Calculated properties

Crystal & Symmetry & Case & Functional & Remark & Result \\
\hline
aqueous cleavage of the Si-O bond of Si(CH3)3-OSi(OH)3 (a cluster model of a silylated oxide or low-k film) by NH3 & - & direct mechanism with no adduct intermediate, 3 additional explicit waters, etchant concentration 1 mol/L & ωB97M-V/SMD//B3LYP-D4 & this method missed its lab check & reactant complex (RC) electronic energy relative to infinitely separated reactants -53.0 kJ mol⁻¹; electronic energy of the transition state relative to the separated reactants (Si-N forms and Si-O breaks) 37.5 kJ/mol; electronic energy ΔE of the product complex referenced to the free reactants 17.4 kJ mol⁻¹ \\
V3Al & Pm-3n & - & RPBE//rev-vdW-DF2 & has imaginary modes; only collinear orders in a small cell were searched & total magnetic moment per formula unit 1.07 μB; largest atomic magnetic moment 0.33 μB \\
F⁻ production by DEA to gas-phase RuOF2 with RuOF as the neutral fragment & - & - & PBE0-D3(BJ)//ωB97X-D3(BJ) & not checked against measurements; a ground state's spin is unsure & minimum energy thermochemically required for the reaction at 0 K 0.96 eV \\
H-covered 3C-SiC(001)-2×1 & - & band of the bend of SiH bonded to two C and Si (the higher in wavenumber of 2 such; 3 modes per cell) at the reacting site before the step CH3(g) + H* → CH4(g) (at a surface Si atom), 1.5 nm² cell & r²SCAN+rVV10 & less sure, as it couples to atoms that were held & lowest harmonic frequency in the band 722 cm^-1; highest harmonic normal-mode frequency within the band 752 cm^-1 \\
SiH4 adsorbed on hydroxylated β-Ga2O3(010) with 5.8 terminal OH and 5.8 bridging OH per nm² & - & coverage 0.73 × 10¹⁴ cm⁻², molecular state & r²SCAN+rVV10 & - & net atoms-in-molecules (Bader) charge on the adsorbate 0.03 e; adsorption-induced vacuum level shift -0.08 eV \\
polar orthorhombic (Pca21) Hf0.5Zr0.5O2 with Sc on 6.25% of the cation sites and compensating vacancies on 1.56% of the O sites & - & (001) film at -3% biaxial strain, one quasi-random Hf15Zr15Sc2O63 cell, lowest unconstrained path found for polarization reversal in 32 formula units & r²SCAN+rVV10 & not checked against measurements; the path passes a structure below both polar states & ferroelectric switching barrier 26.2 meV per formula unit \\
InP & - & complex formed by Ti incorporated on the In sublattice and the In vacancy, in the lowest-energy configuration along its migration path & PBEsol & the same calculation in r2SCAN missed its lab check & charge-state -2 relaxation volume, Fermi level pinned to the valence band edge -31.7 Å3; Ω_rel for q = -2 with EF at the conduction-band minimum -57.4 Å3 \\
near-interface Si dangling bond with three Si back-bonds at Si2N2O/Si(001) & - & 1.0 Å into the Si from interface 2, total charge 0, reaction: Si-H → bare Si + H in a nearby bond & HISS + transition-state theory with a kT/h prefactor & one path at one site in one model; the same calculation in HSE06 missed its lab check & lg(kf/s⁻¹), ZPE-corrected, at 125 °C -20.4; lg(kf/s⁻¹), ZPE-corrected, at 400 °C -6.6; log10(k_reverse [s⁻¹]) at 125 °C, incl. ZPE 5.4; log10(k_reverse [s⁻¹]) at 400 °C, incl. ZPE 8.7 \\